Q: What does HSE06 give for silver(I) dicyanamide in Pnma, No. 62 (remark: doubtful: it relaxed to a cell whose proportions differ from the given one's by over 8%)?
A: The calculated minimum direct energy gap is 5.278 eV.

Task: estimate the DD-r2SCANH result for trifluorophosphine sulfide in Pmn21, No. 31 (at 4 GPa).
Answer: calculated band-gap energy 8.36 eV

Q: What does r²SCAN give for NiAg4 in Immm, No. 71 (on the lattice of AuAg4)?
A: The incompressibility is 69 GPa.

Q: What does r²SCAN give for ScTiCu4 in P4/mmm?
A: The calculated band-gap energy is 0.00 eV.

Task: estimate the r²SCAN result for B2 NbRu in Pm-3m, No. 221 (remark: doubtful: the cell is unstable against strain in DFT).
Answer: C11 146.2 GPa, C12 301.1 GPa and C44 72.29 GPa

Task: estimate the MACE-MPA-0+D3(BJ) (machine-learned potential) result for ZnCdHg4Se2Te4 in C2, No. 5 (remark: doubtful: it relaxed to a cell whose proportions differ from the given one's by over 8%).
Answer: volume per atom 28.7 Å^3/atom

Task: estimate the evGW0@r2SCAN result for silver tetrachloroaurate in C2/m, No. 12 (+4.5% uniaxial strain along [001]).
Answer: calculated band-gap energy 3.14 eV

Q: What does r2SCAN+rVV10 give for Hf3Nb2Se9Te in P3m1, No. 156?
A: The calculated band-gap energy is 0.00 eV.